Computed values

Formula & Space group & System & Method & Computed band gap [eV] & observed \\
\hline
AlN & F-43m & +1.5% shear strain between [110] and [001] & DD-RSH-CAM & 5.41 & unstrained AlN (zincblende, F-43m): band gap = 5.4 eV (298 K) \\
Co7Ag & Fm-3m & on the lattice of Rh7Ag & PBEsol & 0.00 & - \\
gallium orthoniobate & C2/m, #12 & - & B1WC & 5.01 & - \\
ordered Hf0.5Zr0.5O2 & Cmmm, #65 & +2.25% shear strain between [100] and [001] & SCAN0 & 6.41 & - \\
AsFCl2 & Cm & at 2 GPa & PBE0 & 4.89 & - \\
CsSbTe2 & R3m, #160 & +3.6% shear strain between [0001] and [11-20] & TASK & 1.22 & - \\
Rb2TeCl4Br2 & I4/mmm, #139 & on the lattice of Cs2TeCl4Br2 & HSE06 & 3.09 & - \\
Rb3K2CuAsP & R3m, #160 & - & DD-r2SCANH & 2.03 & - \\